DFT results

## Cu (fcc) Σ=3 asymmetric tilt boundary, GB planes (331)/(5 5 11), rotation axis [1-10]
RPBE results
remark: the same calculation in r2SCAN missed its lab check
grain boundary formation energy: 0.272 J/m^2